DFT results

compound & space group & method & average electron effective mass [m0] \\
\hline
C13H14Cl2N2Zn & P21/m & r2SCAN+rVV10 & 1.90 \\